DFT-r2SCAN gives La3AcO4F4 in R3m, #160 a crystallographic density Dx of 6.61 g/cc, an energy above the convex hull of competing phases of 6 meV atom⁻¹ and a cohesive energy of the solid of 6.66 eV atom⁻¹.

DFT-r2SCAN predicts that LiBaGe2 in Pnma, #62 has a crystallographic density Dx of 4.71 g/cc, an energy above the convex hull of competing phases of 24 meV atom⁻¹, a cohesive energy of the solid of 3.44 eV atom⁻¹ and an electronic density of states at the Fermi level N(EF) of 0.50 per eV per atom.